First-principles data

PBEsol predicts that a neutral boron interstitial in Hf5Ta2C7 in P-1 (28-atom cell, from the pure elements) (remark: doubtful: it relaxed to a cell whose proportions differ from the given one's by over 8%) has an E_f of 3.38 eV.

HSE06 predicts that a neutral vacancy on the scandium sublattice (site 3 of 6) in YSc6GaN8 in Pmm2 (32-atom cell, from the pure elements) (remark: doubtful: it includes the strain energy of another functional's geometry) has an E_f of 10.47 eV.

WC predicts that neutral antisite lithium on the cadmium sublattice (site 2 of 2) in LiCd2AlSe4 in I-4 (40-atom cell, from the pure elements) (remark: doubtful: it includes the strain energy of another functional's geometry) has an E_f of 0.25 eV.

PBEsol predicts that a neutral Ni-on-Au antisite in ScNi4Au in F-43m (24-atom cell, from the pure elements) has an E_f of 1.04 eV.

HSE06 predicts that neutral antisite lanthanum on the strontium sublattice in Sr2LaSbO6 in P2_1/c (40-atom cell, from the pure elements) (remark: doubtful: it includes the strain energy of another functional's geometry) has an E_f of 0.67 eV.

HSE06 predicts that a neutral Ti-on-Pd antisite (site 3 of 5) in ZrTiPd14 in P4/mmm (32-atom cell, from the pure elements) (remark: doubtful: it includes the strain energy of another functional's geometry) has an E_f of -2.53 eV.

r2SCAN predicts that a neutral Ag-on-Mg antisite (site 2 of 2) in Mg2Ag3Cd3 in P-6m2 (24-atom cell, from the pure elements) has an E_f of 0.36 eV.

r2SCAN gives a neutral krypton interstitial in La3PtSi3 in P-1 (28-atom cell, from the pure elements) an E_f of 5.11 eV.

PBEsol predicts that neutral antisite niobium on the hafnium sublattice in AlHfNbO6 in P4_2nm (36-atom cell, from the pure elements) (remark: doubtful: two programs disagree under PBEsol) has an E_f of 2.61 eV.

rev-vdW-DF2 gives a neutral hafnium interstitial in Hf2Zr2TaSe10 in P-3m1 (45-atom cell, from the pure elements) (remark: doubtful: it includes the strain energy of another functional's geometry) an E_f of -0.38 eV.

LDA gives neutral antisite manganese on the silver sublattice in AgMnSe2 in P-3m1 (36-atom cell, from the pure elements) (remark: doubtful: it includes the strain energy of another functional's geometry) an E_f of -0.05 eV.

BLYP gives a neutral vacancy on the hafnium sublattice (site 2 of 3) in Hf3NbCN2 in Imm2 (35-atom cell, from the pure elements) (remark: doubtful: it includes the strain energy of another functional's geometry) an E_f of 1.83 eV.

PBEsol gives neutral antisite calcium on the strontium sublattice in Sr2CaMoN4 in Pmn2_1 (32-atom cell, from the pure elements) an E_f of -0.33 eV.

r2SCAN+SOC gives a neutral vacancy on the rhodium sublattice in Mg3WRh4 in I4/mmm (32-atom cell, from the pure elements) (remark: doubtful: it includes the strain energy of another functional's geometry) an E_f of 2.28 eV.

mBEEF gives neutral antisite selenium on the sulfur sublattice (next to 3 Ta) in Hf2TaS2Se4 in P3m1 (36-atom cell, from the pure elements) (remark: doubtful: it includes the strain energy of another functional's geometry) an E_f of 0.36 eV.

r2SCAN+rVV10 gives neutral antisite manganese on the aluminum sublattice in ScMnAl in Imma (36-atom cell, from the pure elements) (remark: doubtful: it includes the strain energy of another functional's geometry) an E_f of -4.09 eV.